First-principles data

Task: estimate the DFT-HSE06 result for Ru3As2 in P-3m1.
Answer: formation energy -0.28 eV per atom

Task: estimate the MS0 result for cubic MgZrRu4 in F-43m.
Answer: volume 15.9 Å³ per atom